Simulation summary

The Feᵢ defect in monoclinic HfO₂ (P2₁/c) (charge -1, spin 1/2, about C1 symmetry, nucleus: O with 4 Hf at 2.18 to 2.26 Å and 1 Fe at 2.20 Å, 2.2 Å from the atom with the most spin) was studied in r2SCAN on HSE06 geometries (remark: in a test radical the isotropic part was over 25% off the all-electron value), where its isotropic ¹⁷O hyperfine coupling a equals -41.3 MHz and its axial ¹⁷O hyperfine coupling b (A∥ = a + 2b) equals -6.15 MHz.
As on Si's site next to B on Si's site in alpha-quartz SiO2 (P3221) (charge +1, spin 1/2, about C1 symmetry, nucleus: O with 2 Si at 1.61 to 1.63 Å, 4.72 Å from the atom with the most spin) was studied in DD-PBE0 on HSE06 geometries (remark: HSE06, which gave the structure, may spread the hole too far), where its isotropic ¹⁷O hyperfine coupling a equals -4.45 MHz, its axial ¹⁷O hyperfine coupling b (A∥ = a + 2b) equals -1.32 MHz, its quadrupole coupling eQVzz/h of ¹⁷O equals -5.74 MHz and its net spin on the atom (in its Voronoi cell) equals 0.006 electrons.